{"formula": "Rb2K2Sr3CaSb4", "sg": "Fmm2, orthorhombic", "xc": "SG4", "remark": "doubtful: it includes the strain energy of another functional's geometry", "ΔH_mix relative to RbKCa2Sb2 (P4mm) and RbKSr2Sb2 (P4mm) [meV atom⁻¹]": 2.522}